HSE06 run on Ga3InN3As (space group Cm, No. 8) finished: atomic volume = 14.7 A^3/atom